Calculated properties

compound	system	theory	remark	quadrupole coupling C_Q of ¹⁷O [MHz]	field-gradient asymmetry η
amorphous InGaZnO4 with a low mass density of 4.75 g cm⁻³	O atom (of a hydroxyl; neighbours Zn at 1.90 Å (which has 4 O), In at 2.15 Å (5 O); H at 0.989 Å; 0.99 Å from the defect) at interstitial H (charge -1; as a hydroxyl; nearest metals Zn at 2.6 Å, In at 2.8 Å, In at 2.8 Å, Zn at 2.9 Å and Zn at 3.1 Å)	r2SCAN	such values missed their lab check; a learned potential made the glass; it may ionize in a larger cell; metals trap two of the electrons, and in HSE06 such forms are almost never as stable as charge +1; the sign means little, as η is near 1	5.34	0.92